First-principles data

According to r2SCAN+rVV10, an inhibitor layer of 3-hexyne (bound by hexyne → C6H9* + ½ H2) on pristine W(110) (1.48 nm² supercell) (remark: this method missed its lab check on layers' densities and losses) has a reaction energy per additional molecule on increasing the coverage from 0 to 0.7 nm⁻² of -4.07 eV, a reaction energy per additional molecule on increasing the coverage from 0.7 to 1.3 nm⁻² of -4.23 eV, a reaction energy per additional molecule on increasing the coverage from 1.3 to 2 nm⁻² of -3.99 eV, a reaction energy per additional molecule on increasing the coverage from 2 to 2.7 nm⁻² of -4.01 eV, a reaction energy per additional molecule on increasing the coverage from 2.7 to 3.4 nm⁻² of -2.66 eV and a reaction energy per additional molecule on increasing the coverage from 3.4 to 4 nm⁻² of -0.31 eV. At the ωB97M(2) with measured sublimation enthalpies level, the reaction Ir(EtCp)(CO)2(g) → Ir(s) + 19/20 cyclo[C(CHCH3)CHCHCHCH](g) + 2 CO(g) + 7/20 CH4(g) (remark: the same calculation in ωB97M-V missed its lab check) shows a ΔH(298 K) of reaction of 2.37 eV. At the HSE06 level, a silicon interstitial (Si_i) in tetragonal BaO3Ti (P4mm) (remark: the perfect host is probably unstable at 0 K) shows a minimum Si–O interatomic distance in charge state +4 of 1.67 angstrom. At the PBE0-D3(BJ)//ωB97X-D3(BJ) level, the gas-phase ligand exchange Ru(C2H5)Cp(CO)2 + Al(CH3)3 → Ru(CH3)Cp(CO)2 + Al(C2H5)(CH3)2 (remark: not checked against measurements; a lower saddle may exist) shows an enthalpy of the singlet transition state for step 1 of 2 relative to the separated reactants at 298 K of 110.5 kJ/mol. According to r2SCAN + transition-state theory with r2SCAN vibrations, the silicon adatom on the silicon-terminated (110) face of Pt2Si (I4/mmm) (most stable termination, unreconstructed) (remark: this method missed its lab check on pure metals' adatoms) has a log10[Dd (cm²/s)] across [-110] at T = 300 °C of -5.3, a log10 of the surface mass-transport diffusivity δD (cm³/s) at 100 °C across [-110], stoichiometric crystal of -36.5, a log10 of the surface mass-transport diffusivity δD (cm³/s) at 300 °C across [-110], stoichiometric crystal of -27.4 and a log10 of the surface mass-transport diffusivity δD (cm³/s) at 400 °C across [-110], stoichiometric crystal of -24.8. According to harmonic transition-state theory on RPBE//rev-vdW-DF2, the reaction MoCp2Cl2* + BH2* → MoCp2Cl* + BH2Cl* on Mo(110) (remark: the barrier may be far too high, as the path may not begin at the reactant's lowest pose) has a log10(kf/s⁻¹) at 200 °C, per site at unit coverages of -4.5, a log10(kf/s⁻¹) at 300 °C, per site at unit coverages of -1.5, a log10(kf/s⁻¹) at 400 °C, per site at unit coverages of 0.7 and a log10 of the backward rate constant in site⁻¹ s⁻¹ at 300 °C and unit coverages of -15.4. At the HSE06 on r2SCAN geometries level, an O atom (bonded to 4 In; 2.85 Å from the defect) at interstitial H (charge +1; as a hydroxyl; nearest metals In at 2.6 Å, In at 2.7 Å, In at 2.7 Å, In at 3.0 Å and Ga at 3.0 Å) in non-crystalline In-Ga oxide of metal composition In:Ga = 1:1 (remark: such values missed their lab check; a learned potential made the glass; includes a lasting rearrangement of the glass; the sign means little, as η is near 1) shows a ¹⁷O quadrupolar coupling constant C_Q of -2.33 MHz. According to r2SCAN+rVV10, the reaction [C2H2N3]* + Ru(EtCp)2 → EtCp* + [C2H2N3]Ru(EtCp) (Ru(EtCp)2 = bis(ethylcyclopentadienyl)ruthenium) at a full inhibitor layer of 1,2,4-triazole (bound by triazole + OH* → C2H2N3* + H2O; 3.4 per nm²) on a-SiO2 with a surface OH coverage of 4.1 per nm² (1.45 nm² supercell) (remark: not checked against measurements; one patch of a glass that a learned potential made; the by-product is still bonded; the slab has a lower form) has an E_rxn (isolated reactants to intermediate, byproduct retained) of 1.19 eV. According to scalar-relativistic r2SCAN, a single gas-phase pair of neutral Cd and Ta atoms (state: lowest found, ratio: interaction energy / unscreened nuclear repulsion energy) (remark: not checked against measurements; lacks spin-orbit coupling, which matters here) has a screening function Φ(R = 1.1 Å) of 0.00356, a screening function Φ(R = 1.2 Å) of 0.00252, a screening function Φ(R = 1.3 Å) of 0.00179, a screening function Φ(R = 1.4 Å) of 0.00128, a screening function Φ(R = 1.5 Å) of 0.000915 and a screening function Φ(R = 1.6 Å) of 0.000654. At the harmonic transition-state theory on r2SCAN+rVV10//rev-vdW-DF2 level, the reaction Ru(tmm)(CO)3* → Ru(CO)3* + tmm* on Ru(0001) precovered with 3.8 NH per nm² (1.59 nm² cell, tmm: trimethylenemethane) (remark: the same calculation in rev-vdW-DF2 missed its lab check on clean surfaces' barriers; an adsorbed state may be short-lived; the barrier may be too high, as the path starts above the reactants' lowest state; DFT didn't follow the whole path; may be too fast, as any rise to the separated fragments isn't counted) shows a log10(kf/s⁻¹) at 200 °C of 3.3, a log10(kf/s⁻¹) at 300 °C of 5.0 and a log10(kf/s⁻¹) at 400 °C of 6.2. At the HSE06 level, a zirconium interstitial (Zr_i) in m-HfO2 (lowest-energy state along the hop path) (remark: a rival form or path lies close; not checked against measurements) shows a lowest eigenvalue of the elastic dipole tensor in charge state +2, with the Fermi level at the VBM (positive for lattice expansion) of 1.4 eV, a middle of the three eigenvalues of the elastic dipole P, charge state q = +2, Fermi level pinned at the VBM, P > 0 for expansion of 20.3 eV and a maximum principal elastic dipole, charge +2, EF − E_VBM = 0 (positive for expansion) of 29.8 eV. At the r2SCAN+rVV10 level, the reaction Ga(CH3)3(g) → Ga(CH3)2* + CH3* (dissociative adsorption; Ga(CH3)2 goes to the Ge atom and CH3 to the Si atom) at the two atoms of one dimer (bare Si and bare Ge) on otherwise H-passivated Si(001)-2×1 surface (2.36 nm² surface cell) (remark: this method missed its lab check on barriers; no saddle was found; the barrier from the intact adsorbed state is unknown) shows a forward barrier from the beginning of the reaction path of 0.00 eV. According to r²SCAN, a vacancy of O next to interstitial H in wurtzite ZnO (P63mc) (net spin 0 μB at charge +3 and 1 μB at charge +2, in a metastable form at charge +2) (remark: one charge is never the lowest (negative U); the pair isn't bound at some charges; this method missed its lab check) has an E(2+/3+) - E_VBM of 0.89 eV and an E_CBM - E(2+/3+) of 0.37 eV. At the rev-vdW-DF2 level, adsorbed WCl5 on clean TiN(100) (adsorbed without dissociation, 0.86/nm²) (remark: the same calculation in r2SCAN+rVV10 missed its lab check) shows an E_ads (negative for stable adsorption) of -5.18 eV. According to HSE06, a chromium-for-gallium substitution (CrGa) in indium gallium zinc oxide InGaZnO4 (P2/m) (Ga and Zn ordered in rows, charge +2, spin 1/2, about Cs symmetry, nucleus: Zn with 4 O at 1.95 to 2.02 Å, 3.31 Å from the atom with the most spin, mean of 2 alike) has a ⁶⁷Zn quadrupolar coupling constant CQ of -7.88 MHz, an asymmetry parameter of the electric-field-gradient (EFG) tensor of 0.66, a net unpaired spin inside the atomic Voronoi polyhedron of 0.002 electrons, a s-orbital spin population in the atom's PAW sphere of 0.001 electrons and a p-projected spin magnetization within the atom's PAW sphere of 0.001 electrons. At the LC-ωPBE-D3(BJ)/SMD//B3LYP-D4 level, Ge–Si scission in SiGe by F⁻(aq) with NH4⁺(aq) (cluster model: GeH2(SiH3)-SiH3) (3 more waters included explicitly, 1 mol dm⁻³ etchant with its components already associated, proceeds directly with no adduct) (remark: this method missed its lab check) shows a reactant-complex free energy at 25 °C, referenced to the free reactants of 28.1 kJ/mol, a Gibbs energy of the first transition state relative to the separated reactants (Ge-F forms, Ge-O forms and Ge-Si breaks, 25 °C) of 185.3 kJ/mol, a relative free energy of the post-cleavage intermediate carrying a new group on its center (25 °C, sum of isolated reactants set to zero) of 184.4 kJ/mol, a ΔG‡(TS2, H transfer) measured from the separated reactants at 25 °C of 181.7 kJ/mol and a G(product complex) − G(separated reactants) at 25 °C of 63.8 kJ/mol.